InBiTe₂ (R3m) was studied in r2SCAN+rVV10, where its crystal density equals 7.03 g cm⁻³, its energy relative to the most stable decomposition products equals 90 meV atom⁻¹, its atomisation energy per atom equals 2.79 eV per atom and its density of states at the Fermi level equals 0.01 per eV per atom.
Within r2SCAN, BaZnCO₃F₂ (P6₃/m) is found to have a crystal density of 4.99 g cm⁻³, an energy relative to the most stable decomposition products of -21 meV atom⁻¹ and an atomisation energy per atom of 5.25 eV per atom.
Within r2SCAN, calcium-ferrite-type CaGa₂O₄ is found to have a crystal density of 5.63 g cm⁻³, an energy relative to the most stable decomposition products of 8 meV atom⁻¹ and an atomisation energy per atom of 5.18 eV per atom.
Within r2SCAN+rVV10, ZnCd₄Se₅ (R3m) is found to have a crystal density of 5.56 g cm⁻³, an energy relative to the most stable decomposition products of 17 meV atom⁻¹ and an atomisation energy per atom of 2.77 eV per atom.